low-density non-crystalline InGaZnO4 (mass density 5.24 g/cm³), O atom (neighbours Ga at 1.88 Å (which has 3 O), Ga at 1.88 Å (4 O), Zn at 2.08 Å (4 O), Zn at 2.34 Å (4 O); 2.84 Å from the defect) at an O vacancy holding one H (charge +1; as H on metal; the missing O was bonded to 1 In, 1 Ga and 1 Zn; nearest metals Ga at 1.5 Å, Zn at 2.4 Å, In at 3.3 Å, Zn at 3.4 Å and Zn at 3.4 Å) by LAK on r2SCAN geometries (remark: such values missed their lab check; a learned potential made the glass) → oxygen-17 quadrupolar coupling C_Q 3.72 MHz, EFG tensor asymmetry 0.59